Calculated properties

Formula; Space group; Case; Functional; Strain energy [meV per atom]; σ (uniaxial, tension positive) [GPa]
BiLi2NbO6; R3; uniaxial strain ε = -1% along [0001]; MACE-MPA-0 (machine-learned potential); 0.447; -1.152